Simulation summary

BaPtGe (210) surface (space group P2$_{1}$3)
functional: DFT-r2SCAN
r²SCAN adsorption energy E$_{ads}$ of molecularly adsorbed CH$_{4}$: -0.16 eV

Y5Ru3 (space group P4/ncc), (211) surface
functional: DFT-r2SCAN
r²SCAN adsorption energy E$_{ads}$ of molecularly adsorbed CH$_{4}$: -0.25 eV

V13WS26 (space group P-3), (0001) surface
functional: DFT-r2SCAN
r²SCAN adsorption energy E$_{ads}$ of molecularly adsorbed CH$_{4}$: -0.39 eV

SmAl4C3N (space group C2/m), (201) surface
functional: DFT-r2SCAN
r²SCAN adsorption energy E$_{ads}$ of molecularly adsorbed CH$_{4}$: -0.20 eV

TaNbSi (112) surface (space group P4/mbm)
functional: DFT-r2SCAN
r²SCAN adsorption energy E$_{ads}$ of molecularly adsorbed CH$_{4}$: -0.31 eV

Ba$_{6}$HfO$_{8}$ (111) surface (space group Fm$\bar{3}$m)
functional: DFT-r2SCAN
r²SCAN adsorption energy E$_{ads}$ of molecularly adsorbed CH$_{4}$: -0.25 eV

SrO (11$\bar{2}$18) surface (space group P$\bar{3}$m1)
functional: DFT-r2SCAN
r²SCAN adsorption energy E$_{ads}$ of molecularly adsorbed CH$_{4}$: -0.20 eV

La3Ir2Cu (space group Pnma), (001) surface
functional: DFT-r2SCAN
r²SCAN adsorption energy E$_{ads}$ of molecularly adsorbed CH$_{4}$: -0.15 eV

DyPtIn (11$\bar{2}$1) surface (space group P$\bar{6}$2m)
functional: DFT-r2SCAN
r²SCAN adsorption energy E$_{ads}$ of molecularly adsorbed CH$_{4}$: -0.25 eV

Y$_{2}$RuIr (102) surface (space group P4/mmm)
functional: DFT-r2SCAN
r²SCAN adsorption energy E$_{ads}$ of molecularly adsorbed CH$_{4}$: -0.13 eV

La$_{3}$Tl$_{2}$ (001) surface (space group P4/mbm)
functional: DFT-r2SCAN
r²SCAN adsorption energy E$_{ads}$ of molecularly adsorbed CH$_{4}$: -0.11 eV

AcNiIrInGa (001) surface (space group P4/nmm)
functional: DFT-r2SCAN
r²SCAN adsorption energy E$_{ads}$ of molecularly adsorbed CH$_{4}$: -0.18 eV

ScAlO3 (space group R-3), (0001) surface
functional: DFT-r2SCAN
r²SCAN adsorption energy E$_{ads}$ of molecularly adsorbed CH$_{4}$: -0.34 eV

LaRh$_{2}$B$_{2}$ (001) surface (space group I4/mmm)
functional: DFT-r2SCAN
r²SCAN adsorption energy E$_{ads}$ of molecularly adsorbed CH$_{4}$: -0.13 eV

MgGa2O4 (space group P4122), (110) surface
functional: DFT-r2SCAN
r²SCAN adsorption energy E$_{ads}$ of molecularly adsorbed CH$_{4}$: -0.14 eV

TmIrGa (space group Pnma), (210) surface
functional: DFT-r2SCAN
r²SCAN adsorption energy E$_{ads}$ of molecularly adsorbed CH$_{4}$: -0.27 eV

Sc$_{5}$Pt$_{3}$ (0001) surface (space group P6$_{3}$/mcm)
functional: DFT-r2SCAN
r²SCAN adsorption energy E$_{ads}$ of molecularly adsorbed CH$_{4}$: -0.25 eV

MgSb2O6 (space group P42/mnm), (110) surface
functional: DFT-r2SCAN
r²SCAN adsorption energy E$_{ads}$ of molecularly adsorbed CH$_{4}$: -0.31 eV

Na4Mg4RhBi3 (space group C2/m), (001) surface
functional: DFT-r2SCAN
r²SCAN adsorption energy E$_{ads}$ of molecularly adsorbed CH$_{4}$: -0.10 eV

Ir$_{2}$Be$_{2}$Zn (110) surface (space group I4/mmm)
functional: DFT-r2SCAN
r²SCAN adsorption energy E$_{ads}$ of molecularly adsorbed CH$_{4}$: -0.10 eV

Mg$_{2}$Ir$_{2}$Zn (100) surface (space group Immm)
functional: DFT-r2SCAN
r²SCAN adsorption energy E$_{ads}$ of molecularly adsorbed CH$_{4}$: -0.12 eV

HfSn$_{2}$O$_{6}$ (110) surface (space group P4$_{2}$/mnm)
functional: DFT-r2SCAN
r²SCAN adsorption energy E$_{ads}$ of molecularly adsorbed CH$_{4}$: -0.36 eV

LiIrPd3Zn3 (space group Cmme), (001) surface
functional: DFT-r2SCAN
r²SCAN adsorption energy E$_{ads}$ of molecularly adsorbed CH$_{4}$: -0.11 eV

Ba$_{4}$Zn$_{5}$As$_{4}$O$_{3}$ (310) surface (space group Pmna)
functional: DFT-r2SCAN
r²SCAN adsorption energy E$_{ads}$ of molecularly adsorbed CH$_{4}$: -0.17 eV

forsterite (Mg$_{2}$SiO$_{4}$), (010) surface
functional: DFT-r2SCAN
r²SCAN adsorption energy E$_{ads}$ of molecularly adsorbed CH$_{4}$: -0.34 eV

Nb$_{4}$O$_{5}$ (201) surface (space group P4$_{2}$/nmc)
functional: DFT-r2SCAN
r²SCAN adsorption energy E$_{ads}$ of molecularly adsorbed CH$_{4}$: -0.14 eV

LiY$_{2}$Ru (101) surface (space group P4/mbm)
functional: DFT-r2SCAN
r²SCAN adsorption energy E$_{ads}$ of molecularly adsorbed CH$_{4}$: -0.07 eV

La$_{2}$Tl (010) surface (space group Pnma)
functional: DFT-r2SCAN
r²SCAN adsorption energy E$_{ads}$ of molecularly adsorbed CH$_{4}$: -0.20 eV

La$_{5}$Tl$_{3}$ (001) surface (space group P4/ncc)
functional: DFT-r2SCAN
r²SCAN adsorption energy E$_{ads}$ of molecularly adsorbed CH$_{4}$: -0.18 eV

Co$_{18}$Ni$_{14}$IrCu$_{11}$ (0001) surface (space group R3m)
functional: DFT-r2SCAN
r²SCAN adsorption energy E$_{ads}$ of molecularly adsorbed CH$_{4}$: -0.07 eV

Mg14Rh6IrCu21 (space group P1), (111) surface
functional: DFT-r2SCAN
r²SCAN adsorption energy E$_{ads}$ of molecularly adsorbed CH$_{4}$: -0.08 eV

EuIr$_{4}$B$_{4}$ (100) surface (space group P4$_{2}$/n)
functional: DFT-r2SCAN
r²SCAN adsorption energy E$_{ads}$ of molecularly adsorbed CH$_{4}$: -0.28 eV